Calculated properties

According to hybrid DFT (HSE06), interstitial H near the interface of SiO2 on relaxed Si0.75Ge0.25(001) (depth of 5.8 Å in amorphous SiO2 from interface 2, 1 O neighbor(s) in charge state +1, 1 Si neighbor(s) in charge state -1) (remark: one site in one model; this method missed its lab check) has an isotropic H-1 hyperfine coupling of the atom with the most spin (charge state 0) of 1468.7 MHz.